With mBEEF, we obtain for substitutional Co on the Ag site in delafossite AgAlO2 in #166 (1 in 7) (remark: doubtful: it includes the strain energy of another functional's geometry) a substitution energy of 0.37 eV. With r²SCAN+SOC, we obtain for substitutional Al on the Ge site in GeSi4C4Sn in #8 (1 in 5) (remark: doubtful: it includes the strain energy of another functional's geometry) a substitution energy of 0.15 eV. With MACE-MPA-0 (machine-learned potential), we obtain for substitutional Na on the Cu site in CsCl-type PdCu (1 in 16) a substitution energy of 0.54 eV. With DFT-r2SCAN, we obtain for substitutional Ga on the Si site (site 2 of 5) in Si4C in #44 (1 in 40) a substitution energy of 0.53 eV. With WC, we obtain for substitutional B on the Ge site in GeTe2 in #122 (1 in 16) (remark: doubtful: it includes the strain energy of another functional's geometry) a substitution energy of 0.57 eV. Calculations on substitutional Ga on the Sb site in Au3Sb2 in #166 (1 in 14) with r²SCAN+SOC (remark: doubtful: it includes the strain energy of another functional's geometry) yield a substitution energy of -0.14 eV. Calculations on substitutional Pd on the Pt site (next to 6 Bi) in Pt2Bi3Te in #147 (1 in 12) with rev-vdW-DF2 (remark: doubtful: it includes the strain energy of another functional's geometry) yield a substitution energy of 0.20 eV. With MACE-MPA-0 (machine-learned potential), we obtain for substitutional Nb on the Ti site (site 3 of 3) in HfTi3Al2C2 in #156 (1 in 12) a substitution energy of 0.35 eV. With DFT (LDA), we obtain for Mn substituting for Si (site 2 of 3) in Ge13Si3 in Cm (1 in 12) (remark: doubtful: it includes the strain energy of another functional's geometry) a substitution energy of 2.13 eV. With PET-OMAD-S (machine-learned potential), we obtain for substitutional Si on the Ga site (site 5 of 6) in Ga6AlSb7 in #1 (1 in 12) a substitution energy of 0.71 eV. With OFR2, we obtain for substitutional Sn on the Nb site (site 2 of 2) in NbSe2 in #194 (1 in 12) (remark: doubtful: it includes the strain energy of another functional's geometry) a substitution energy of 3.46 eV. Calculations on substitutional Ga on the Si site in HfRh4Zn2Si in #123 (1 in 4) with DFT-PBEsol yield a substitution energy of 0.25 eV. With DFT-r2SCAN, we obtain for substitutional Li on the Cu site (site 2 of 3) in Pd4NiCu3 in #123 (1 in 12) a substitution energy of -0.67 eV. Calculations on substitutional Bi on the S site (site 1 of 2) in Pb5S2SeTe2 in #5 (1 in 6) with rVV10 yield a substitution energy of 2.20 eV. Calculations on substitutional Co on the Cu site in wurtzite-stannite MgCu2SiSe4 (1 in 8) with DFT-r2SCAN yield a substitution energy of 0.64 eV. Calculations on Hf substituting for Ta in TiTa2 in I4/mmm (1 in 18) with DFT-r2SCAN yield a substitution energy of 0.18 eV.